| Compound | Space group | System | Functional | Remark | Result |
|---|---|---|---|---|---|
| quartz (SiO2) | P3221 | (C_O–Cu_i) defect complex, charge 0, spin 1/2, about C1 symmetry, nucleus: Cu with 1 C at 1.82 Å and 1 O at 1.94 Å, part of the defect, 1.82 Å from the atom with the most spin | r²SCAN on HSE06 geometries | transition-metal guests' couplings missed their lab check; the orbital term is left out, and may be large | axial ⁶³Cu hyperfine coupling b (A∥ = a + 2b) -61.0 MHz |
| gas-phase fragmentation of the SnF(OH)⁻ anion to F⁻ and neutral Sn(OH) | - | - | ωB97M-V//ωB97X-D3(BJ) | not checked against measurements | dissociation energy at 0 K 2.74 eV |
| amorphous In-Ga-Zn-O (In:Ga:Zn = 2:1:2) | - | O atom (bonded to 1 In, 1 Ga and 1 Zn; 2.72 Å from the defect) at an O vacancy holding two H (charge +2; as one H on metal and a hydroxyl; the missing O was bonded to 2 In, 1 Ga and 1 Zn; nearest metals Zn at 1.9 Å, In at 2.2 Å, Ga at 2.4 Å, In at 2.6 Å and Zn at 3.2 Å) | DFT (r2SCAN) | such values missed their lab check; a learned potential made the glass | quadrupole coupling C_Q of ¹⁷O 4.41 MHz; field-gradient asymmetry η 0.29 |
| cubic BAs | F-43m | Sb on B's site, charge +1, 1 unpaired electron, no free-carrier scattering, 1e20 defects/cm³ | PBEsol (partly with r²SCAN force constants) + T-matrix and Boltzmann transport | the same calculation in r2SCAN missed its lab check on dopants that give free carriers; leaves out scattering by the defect's spin or reorientation; from a small supercell, whose images affect the defect strongly | reduction of the lattice thermal conductivity at 300 K 91 %; added thermal resistivity at 300 K 7.9 m K/kW |
| 4H-SiC | - | Ti_i defect, overall spin moment 2 μB when the defect charge is +2, 3 μB when it is +1 | HISS | this method missed its lab check | transition level above valence band (+2/+1) 2.29 eV; transition level below conduction band (+2/+1) 1.39 eV |
| SiMe3Cl adsorbed on bare β-Ga2O3(010) | - | non-dissociative adsorption, θ = 0.73 nm⁻² | RPBE-D3//r²SCAN+rVV10 | not checked against measurements; the surface is metastable, as it has a lower form; at best metastable, as a reacted form is lower in r2SCAN+rVV10 | adsorption energy (negative if bound) -0.82 eV |
| nitrogen incorporated in place of oxygen in a low-density amorphous InGaZnO4 network (mass density 5.53 g/cm³) | - | O site, original bond lengths 1.90 Å (Ga), 2.02 Å (Zn), 2.11 Å (In), 2.12 Å (Zn) | HSE06 (relaxed in HSE06) | a learned potential made the glass; not checked against measurements, and a related check on crystals missed; one site in one model | effective correlation energy U -0.72 eV |
| amorphous In-Ga-Zn-O (In:Ga:Zn = 3:2:1) | - | Zn atom (bonded to 5 O; 3.98 Å from the defect) at interstitial H (charge -1; as H on metal; nearest metals In at 1.7 Å, In at 2.0 Å, Ga at 2.6 Å, Ga at 2.7 Å and Ga at 3.5 Å) | LAK on r²SCAN geometries | such values missed their lab check; a learned potential made the glass; usually not the lowest form at this charge; the sign means little, as η is near 1 | quadrupole coupling C_Q of ⁶⁷Zn 28.9 MHz |
| ordered Hf0.5Zr0.5O2 | Cmmm | Ge_Hf defect, at the chemical-potential limit giving the lowest formation energy, Δμ(Ge) = -3.38 eV, Δμ(Hf) = -9.21 eV (elemental references) | r²SCAN with HSE06 band edges | the host itself is unstable; the chemical potentials are unsure; not checked against measurements | formation energy with Fermi level at valence band top (charge +2) 0.38 eV; formation energy with Fermi level at valence band top (charge 0) 0.90 eV; formation energy with Fermi level at valence band top (charge -1) 5.16 eV; formation energy with Fermi level at valence band top (charge -2) 8.55 eV; formation energy with Fermi level in mid gap 0.90 eV |
| reaction Pt(CH3)(Cp)* → Pt(CH3)* + (Cp)* on Si-terminated PtSi(011) (axes b < a < c) | - | - | harmonic transition-state theory on RPBE//rev-vdW-DF2 | the surface itself rearranges | log10 of the forward rate constant in s⁻¹ (200 °C) 13.0; log10 of the forward rate constant in s⁻¹ (300 °C) 13.1; log10 of the forward rate constant in s⁻¹ (400 °C) 13.1 |
| SiO2 on Si(001) (model 2) | - | O atom (bonded to 2 Si at 1.63 to 1.65 Å with an angle of 157°; 4.6 Å from the defect's centre; 0.5 Å into the amorphous SiO2 from the interface) at a regular Si-Si bond with added 2 F (charge 0; 1.1 Å into the Si from the interface) in a stack | HSE06 ΔSCF | atoms' shifts narrowly missed their lab check; one small model of the interface | core-level O 1s binding-energy shift (relative to the mean line inside the amorphous SiO2 without the defect) -0.91 eV |
| a-HfO2 with an OH site density of 6.7 sites/nm² | - | reaction O-H* + Ru(EtCp)2 → O-Ru(EtCp)* + EtCpH (Ru(EtCp)2 = bis(ethylcyclopentadienyl)ruthenium) at a full inhibitor layer of acetylacetone (enol) (bound by Hacac + OH* → C5H7O2* + H2O; 3.3 per nm²), less one molecule per cell,, cell footprint 1.19 nm² | HSE06-D3(BJ)//r²SCAN+rVV10 | not checked against measurements; one patch of a glass that a learned potential made; the separated products may be too high | reaction energy (from the separated reactants to the separated products) 1.43 eV |
| amorphous In-Ga-Zn oxide (In:Ga:Zn = 4:2:3) | - | In atom (bonded to 5 O; 3.91 Å from the defect) at interstitial H (charge -1; as H on metal; nearest metals In at 1.8 Å, Ga at 2.3 Å, Ga at 2.7 Å, Zn at 2.8 Å and Zn at 3.0 Å) | HSE06 on r²SCAN geometries | such values missed their lab check, which had only other elements; a learned potential made the glass; usually not the lowest form at this charge | quadrupole coupling C_Q of ¹¹⁵In -136 MHz |
| supported Ni_4 cluster on hydroxylated α-Al2O3(0001) at a bridging-OH density of 15.3 nm⁻² | - | not reacted with the substrate | HSE06+D3(BJ)//r²SCAN+rVV10 | the same calculation in r2SCAN+rVV10 missed its lab check; may include a change of the surface itself; the program warned about an electronic state; the flat form isn't level | energy of the heaped or upright form less the flat-lying form -0.10 eV |
| CH2NCH2* dissociation to CH2N* + CH2* on NiSi2(111)-Si | - | - | rev-vdW-DF2 | - | N-C distance in the transition state (breaking bond) 2.21 Å; magnitude of the transition state's imaginary frequency (rigid slab) 301 cm-1; net Bader charge on the adsorbate in the transition state -1.22 e; zero-point correction to the forward barrier -0.12 eV |
| H on F-saturated Si(100)-2×1 (one F per dimer atom) | - | θ = 0.85 nm⁻² | RPBE-D3//r²SCAN+rVV10 | not checked against measurements; a bond of the surface opens | adsorption energy (negative if bound) -1.39 eV; adsorption energy (against half a free H2 molecule) 0.90 eV |